DFT results

Calculations on BaNbO$_2$N (P3$_1$, trigonal) with at 0 K, r²SCAN yield a largest clamped Pockels coefficient r of 32.43 pm/V, a largest clamped n³r of 502.9 pm/V and a clamped n³r over the permittivity along the field in the best direction of 13.57 pm/V.
With at 0 K, the Pockels tensor, we obtain for NaZrMnH$_6$ (P4/nmm, tetragonal) a largest clamped Pockels coefficient r of 0.00 pm/V, a largest clamped n³r over the permittivity along the field of 0.00 pm/V and a clamped n³r in the best direction of 0.0 pm/V.
With at 0 K, LDA, we obtain for RbMoO$_3$F (Cm, monoclinic) a largest clamped Pockels coefficient r of 41.14 pm/V, a largest clamped n³r of 393.7 pm/V and a largest clamped n³r over the permittivity along the field of 23.24 pm/V.
Calculations on LiBa4Nb3O12 (P63mc) with at 0 K, r²SCAN+rVV10 yield a largest clamped Pockels coefficient r of 1.81 pm/V, a clamped n³r in the best direction of 17.3 pm/V and a largest clamped n³r over the permittivity along the field of 0.50 pm/V.
With at 0 K, r²SCAN, we obtain for CsPbF$_3$ (R3c, rhombohedral) a largest clamped Pockels coefficient r of 9.42 pm/V, a largest clamped n³r of 43.7 pm/V and a clamped n³r over the permittivity along the field in the best direction of 3.20 pm/V.
With at 0 K, r²SCAN, we obtain for PbZn(BO3)Br (P3) a largest clamped Pockels coefficient r of 8.72 pm/V, a clamped n³r in the best direction of 52.3 pm/V and a largest clamped n³r over the permittivity along the field of 6.88 pm/V.
With at 0 K, r²SCAN, we obtain for KOCN (R3m, rhombohedral) a largest clamped Pockels coefficient r of 1.11 pm/V, a largest clamped n³r of 3.2 pm/V and a clamped n³r over the permittivity along the field in the best direction of 0.89 pm/V.
Calculations on AgBiTi$_2$O$_6$ (R3, rhombohedral) with at 0 K, r²SCAN yield a largest clamped Pockels coefficient r of 26.14 pm/V, a clamped n³r in the best direction of 443.7 pm/V and a largest clamped n³r over the permittivity along the field of 11.75 pm/V.
Calculations on RbSeO$_2$F (Cm, monoclinic) with at 0 K, r²SCAN yield a largest clamped Pockels coefficient r of 17.77 pm/V, a largest clamped n³r of 82.7 pm/V and a clamped n³r over the permittivity along the field in the best direction of 8.34 pm/V.
Calculations on RbWSbO$_6$ (Ima2, orthorhombic) with at 0 K, r²SCAN yield a largest clamped Pockels coefficient r of 14.39 pm/V, a clamped n³r in the best direction of 109.8 pm/V and a largest clamped n³r over the permittivity along the field of 5.53 pm/V.
With at 0 K, r²SCAN, we obtain for LiAlW$_2$O$_8$ (P-4m2, tetragonal) a largest clamped Pockels coefficient r of 2.36 pm/V, a clamped n³r in the best direction of 13.7 pm/V and a largest clamped n³r over the permittivity along the field of 2.02 pm/V.
Calculations on SrLa$_2$ON$_2$ (P3m1, trigonal) with at 0 K, r²SCAN+rVV10 yield a largest clamped Pockels coefficient r of 11.76 pm/V, a clamped n³r in the best direction of 178.9 pm/V and a largest clamped n³r over the permittivity along the field of 4.29 pm/V.
Calculations on NaNbOF$_4$ (C2, monoclinic) with at 0 K, r²SCAN+rVV10 yield a largest clamped Pockels coefficient r of 29.07 pm/V, a largest clamped n³r of 152.8 pm/V and a clamped n³r over the permittivity along the field in the best direction of 14.59 pm/V.
Calculations on trigonal sodium bismuth fluoride (NaBiF4) (P3) with at 0 K, r²SCAN yield a largest clamped Pockels coefficient r of 2.80 pm/V, a clamped n³r in the best direction of 14.2 pm/V and a largest clamped n³r over the permittivity along the field of 0.54 pm/V.
With at 0 K, r²SCAN+rVV10, we obtain for K2SnH2S3 (P1) a largest clamped Pockels coefficient r of 12.97 pm/V, a clamped n³r in the best direction of 113.2 pm/V and a largest clamped n³r over the permittivity along the field of 12.86 pm/V.
Calculations on WPO4N (Pmc21) with at 0 K, r²SCAN yield a largest clamped Pockels coefficient r of 19.03 pm/V, a clamped n³r in the best direction of 172.6 pm/V and a largest clamped n³r over the permittivity along the field of 15.23 pm/V.
With at 0 K, r²SCAN+rVV10, we obtain for ordered In$_{1.5}$Al$_{0.5}$Se$_3$ (P1, triclinic) a largest clamped Pockels coefficient r of 2.43 pm/V, a largest clamped n³r of 40.8 pm/V and a clamped n³r over the permittivity along the field in the best direction of 3.20 pm/V.
Calculations on LiAlSnSe$_4$ (I-4, tetragonal) with at 0 K, r²SCAN yield a largest clamped Pockels coefficient r of 5.96 pm/V, a largest clamped n³r of 78.7 pm/V and a largest clamped n³r over the permittivity along the field of 9.66 pm/V.
With at 0 K, r²SCAN, we obtain for CsLiSO$_3$·2H$_2$O (Cm, monoclinic) a largest clamped Pockels coefficient r of 3.12 pm/V, a largest clamped n³r over the permittivity along the field of 2.08 pm/V and a clamped n³r in the best direction of 11.7 pm/V.
Calculations on LiAsP2O7 (P21/c) with at 0 K, the Pockels tensor yield a largest clamped Pockels coefficient r of 0.00 pm/V, a largest clamped n³r over the permittivity along the field of 0.00 pm/V and a clamped n³r in the best direction of 0.0 pm/V.
Calculations on Rb$_2$Br$_3$ClF$_2$ (P4mm, tetragonal) with at 0 K, r²SCAN yield a largest clamped Pockels coefficient r of 3.87 pm/V, a clamped n³r in the best direction of 38.3 pm/V and a largest clamped n³r over the permittivity along the field of 1.50 pm/V.
With at 0 K, r²SCAN, we obtain for BaTiO$_2$F$_2$ (Cc, monoclinic) a largest clamped Pockels coefficient r of 15.33 pm/V, a clamped n³r in the best direction of 105.1 pm/V and a largest clamped n³r over the permittivity along the field of 6.68 pm/V.
Calculations on SrPH (R3m, rhombohedral) with at 0 K, r²SCAN yield a largest clamped Pockels coefficient r of 4.08 pm/V, a clamped n³r over the permittivity along the field in the best direction of 4.93 pm/V and a largest clamped n³r of 58.2 pm/V.
Calculations on RbTeO$_2$F (Cm, monoclinic) with at 0 K, r²SCAN yield a largest clamped Pockels coefficient r of 9.86 pm/V, a clamped n³r in the best direction of 55.1 pm/V and a largest clamped n³r over the permittivity along the field of 7.40 pm/V.